Computed values

formula	case	theory	remark	E_f from the H-passivated site, q = 0 [eV]	E_f from the H-passivated site, q = -1 [eV]
a Ge dangling bond (backed by three Ge) near the interface of SiO2 on Ge(001)	0.7 Å into the Ge from interface 1, Fermi level at the VBM of Ge, against H2 molecules	r2SCAN	one site in one model; not checked against measurements	0.79	0.54